Calculated properties

[PBE] Li2NbBiO6 in R-3, +2.25% biaxial strain in the (0001) plane, other dimensions held (remark: without LO-TO splitting): maximum zone-center phonon frequency (no LO-TO splitting) = 689 cm^-1
[LDA] zinc-blende Si0.5Ge0.5: computed minimum direct band gap = 1.713 eV
[HSE06@PBE] Hf3SiO8 in Immm: computed energy gap = 4.6 eV
[PBE+U] Eu4PtGa12 in Im-3m: max. atomic spin moment ms = 6.690 μB
[PBEsol] MnZnSe2 in P3m1, (11-20) plane strained biaxially by -0.8%: max. atomic spin moment ms = 4.176 μB, E(ε) − E(0) = 0.941 meV per atom, half-trace of the in-plane stress tensor (compression negative) = -0.683 GPa
[PBE] VFeB8 in P2/m: magnetization M = 0.0 μ_B/atom
[PBEsol] Sc2In3AlN6 in Amm2, +3% uniaxial strain along [010]: first-shell In bond distance (max.) = 2.431 Å, average strain perpendicular to the loading direction = -0.796 %
[PBE+rVV10L] MgSnS2, sheet, uniaxial Δa/a0 = +4%, with a the shortest lattice vector: computed minimum direct band gap = 1.760 eV
[LDA] bismoclite (bismuth(III) oxychloride), 6 GPa: computed minimum direct band gap = 2.925 eV; vs measured: BiOCl (P4/nmm) at ambient pressure: smallest direct gap = 3.5 eV (298 K, optical absorption)
[PBEsol] Li2RuAl in F-43m: formation energy from the elements = -0.1 eV per atom
[PBEsol] Zr2GeSiS2 in P-4m2, (001) plane strained biaxially by +0.8% (remark: without LO-TO splitting): maximum zone-center phonon frequency (no LO-TO splitting) = 318 cm^-1
[PET-OMat-S (machine-learned potential)] Au5Cu3Sn8 in P-3m1: C44 = 28.88 GPa, Hill-averaged Poisson ratio = 0.348, longitudinal sound velocity vl (polycrystalline) = 3.247 km/s, transverse acoustic velocity vT in polycrystalline form = 1.569 km/s, ΘD (elastic) = 186.9 K
[rVV10] GeY3SbS7 in P3m1, in the unit cell of GeBi3SbS7: mean nearest-neighbour (NN) spacing = 2.718 Å, average nearest-neighbor distance at the 6-coordinate Y site = 2.792 Å
[vdW-DF] Mg2CaHgO4 in R3m: conduction-band effective mass = 0.39 mₑ
[PBEsol] NaScTe2 in I4/mcm, at 1 GPa: orientationally averaged effective hole mass (harmonic average) = 0.505 mₑ
[PBE+D3(BJ)] NbSeTe in P-6m2, in the unit cell of ReSeTe: mean nearest-neighbour (NN) spacing = 2.676 Å, average nearest-neighbor distance at the 6-coordinate Nb site = 2.676 Å
[Tersoff (force field)] ordered Ge0.1Si0.9 in R3m, (0001) plane strained biaxially by +3%: volume = 21 Å^3/atom
[PBEsol] NaLiNb2O6 in R3, 1.5 GPa: a-axis lattice constant = 5.310 Å, c-axis lattice parameter = 13.74 Å, D_calc = 4.628 g/cc, mean nearest-neighbour (NN) spacing = 1.954 Å, shortest Nb–X distance (X in the first shell) = 1.882 Å, first-shell Nb bond distance (max.) = 2.101 Å
[PBEsol] molybdenum (Mo): C44 = 106.0 GPa, melting temperature Tm = 2830 K, Hill-averaged Poisson ratio = 0.306, longitudinal sound velocity vl (polycrystalline) = 6.561 km/s, transverse acoustic velocity vT in polycrystalline form = 3.469 km/s, ΘD (elastic) = 464.4 K; vs measured: C44 = 109 GPa (single crystal, 293 K), melting point = 2610 °C (>99% pure), Poisson's ratio = 0.32, longitudinal speed of sound = 6475 m/s (293 K), transverse speed of sound = 3.489 km/s (bcc, polycrystal), Debye temperature = 450 K (calorimetric, low-temperature limit)
[GFN1-xTB (tight binding)] InGaAlAs3 in P3m1: isotropic shear modulus μ (Hill approximation) = 18.19 GPa, aggregate Young's modulus Y (VRH) = 49.61 GPa, C11 = 93.30 GPa, C12 = 46.17 GPa, C13 = 42.47 GPa, C33 = 95.83 GPa
[PBEsol] Li2GeO3 in Cmc21 (remark: doubtful): orientationally averaged effective hole mass (harmonic average) = 2.780 mₑ
[PBE] ZrTaC2 in P4/mmm, [001], [110] shear strain component = +4.5%: near-Fermi-level density of states (DOS, window half-width ≈ 0.2 eV) = 0.286 states/eV per atom, average Fermi velocity = 7.392 10⁵ m/s, E(ε) − E(0) = 12.99 meV per atom, σ_shear = 7.796 GPa
[PET-OMAD-S (machine-learned potential)] TaAl in P4/mmm: volume = 16 Å^3/atom
[rVV10] TiPt3S4Se4 in P2/m, in the unit cell of ZrPt3S4Se4: mean nearest-neighbour (NN) spacing = 2.511 Å, average nearest-neighbor distance at the 6-coordinate Ti site = 2.604 Å